Calculated properties

compound  symmetry  system  method  remark  e²qQ/h (⁹¹Zr) [MHz]  spin density integrated over the atom's Voronoi cell [electrons]
monoclinic ZrO2  P21/c  Se on O's site, charge +1, spin 1/2, on the O site with 3 Zr at a mean 2.09 Å, about C1 symmetry, nucleus: Zr with 6 O at 2.05 to 2.28 Å and 1 Se at 2.54 Å, 2.54 Å from the atom with the most spin  r2SCAN on HSE06 geometries  this charge is never the stable one  32.0  0.031